Simulation summary

r²SCAN+D4+SOC predicts that Al7 Ga5(100) surface (C2/m) (thickness t = 6.6 Å) has an E_vac − E_F of 4.4 eV.

DFT-PBEsol gives Si2 Ta1 Ti2(101) surface (P4/mbm) (thickness t = 9.0 Å) an E_vac − E_F of 3.9 eV.

DFT-PBEsol predicts that Nb8 Ta1(100) surface (I4/mmm) (thickness t = 4.9 Å) has an E_vac − E_F of 3.7 eV.

r²SCAN+D3(BJ) predicts that As2 Pd1 Zr1(100) surface (P4/nmm) (thickness t = 5.8 Å) has an E_vac − E_F of 4.5 eV.

DFT (r2SCAN) predicts that Au5 Cu2(001) surface (C2/c) (thickness t = 7.3 Å) (remark: doubtful: the cells may differ in a second way, such as a distortion that only some of them made, so their differences needn't come from the stated change) has an E_vac − E_F of 4.9 eV.

hybrid DFT (HSE06) predicts that Mo2 Nb1(110) surface (I4/mmm) (thickness t = 13.4 Å) has an E_vac − E_F of 4.5 eV.

hybrid DFT (HSE06) gives Au1 Pd2 Pt1(10-10) surface (R-3m) (thickness t = 8.0 Å) an E_vac − E_F of 5.2 eV.

SOGGA predicts that Heusler ScCu2Al(110) surface (thickness t = 6.5 Å) has an E_vac − E_F of 3.9 eV.

hybrid DFT (HSE06) predicts that a film, in (001) orientation, of Pd1 Rh4 (t_film ≈ 14 Å, surface ∥ parent {110}_cubic, outermost Rh → Co) (remark: doubtful) has an E_vac − E_F of 4.4 eV.

DFT (r2SCAN) gives Mg4 Pt1 Si2(11-20) surface (R-3m) (thickness t = 4.4 Å) an E_vac − E_F of 3.6 eV.

r²SCAN+SOC gives Al3 Cu1 Ru2(100) surface (P4/nmm) (thickness t = 6.3 Å) an E_vac − E_F of 4.9 eV.

DFT (r2SCAN) predicts that Co5 Mo1(10-10) surface (P-62m) (thickness t = 3.8 Å) has an E_vac − E_F of 4.4 eV.

optB88-vdW predicts that the (110) surface of TiRuRhAl (F-43m) (8.5 Å film) has an E_vac − E_F of 4.7 eV.

hybrid DFT (HSE06) gives a film, in (001) orientation, of Au1 Te4 Y5 (around 9 Å in thickness, indices relative to the ordered structure's axes, outermost Y exchanged for Sc) an E_vac − E_F of 3.2 eV.

rev-vdW-DF2 gives As1 La2 Se1(001) surface (I4_1/amd) (thickness t = 6.1 Å) (remark: doubtful) an E_vac − E_F of 2.9 eV.

DFT-PBEsol gives Cu1 Ni4(110) surface (I4/m) (thickness t = 3.9 Å) an E_vac − E_F of 4.6 eV.